- orthorhombic Ta$_{2}$WMo$_{2}$ in #69, +3% biaxial strain in (001), no Poisson relaxation: DFT (PBEsol) average nearest-neighbor distance ⟨d$_{NN}$⟩ 2.739 Å, shortest W–neighbor distance in the first coordination shell 2.709 Å, maximum first-shell bond length around tungsten 2.864 Å
- AlLi in P-6m2, on the lattice of AlZn: DFT (PBEsol) average nearest-neighbor distance ⟨d$_{NN}$⟩ 2.795 Å, average nearest-neighbor distance at the 12-coordinate Li site 2.797 Å